Simulation summary

## YSc2GaN4 in I4/mmm, -1% biaxial strain in the (100) plane
GGA-PBEsol results
E_strained − E_unstrained: 3.383 meV/atom
mean in-plane stress σ_∥ (positive = tensile): -4.502 GPa

## GaInO3 in #8, uniaxially strained by +1.5% along [010]
GGA-PBEsol results
E_strained − E_unstrained: 1.340 meV/atom
uniaxial stress (+ tensile, − compressive): 2.526 GPa

## O8Si3Zr in #115, +3% biaxial (001) strain at constant perpendicular cell length
PET-OMAD-S+D3(BJ) (machine-learned potential) results
E_strained − E_unstrained: 26.59 meV/atom
mean in-plane stress σ_∥ (positive = tensile): 6.772 GPa

## NbO5Ta in #25, +3.38% [100]/[001] shear strain
r²SCAN results
E_strained − E_unstrained: 2.975 meV/atom
shearing stress: 2.022 GPa

## La2Sb in #139, under biaxial strain of +1% in the (001) plane
PET-OMat-S (machine-learned potential) results
E_strained − E_unstrained: 1.561 meV/atom
mean in-plane stress σ_∥ (positive = tensile): 0.740 GPa

## Mg2O4Zr in #74, uniaxially strained by +1% along [010]
rigid-ion Morse (force field) results
E_strained − E_unstrained: 0.834 meV/atom
uniaxial stress (+ tensile, − compressive): 2.215 GPa

## Ni2GeSi in P21/m, +1.6% biaxial strain in the (100) plane
RPBE results
remark: doubtful
E_strained − E_unstrained: 3.607 meV/atom

## As2In5P3 in #8, uniaxially strained by -1.5% along [001]
GFN1-xTB (tight binding) results
E_strained − E_unstrained: 1.321 meV/atom
uniaxial stress (+ tensile, − compressive): -1.043 GPa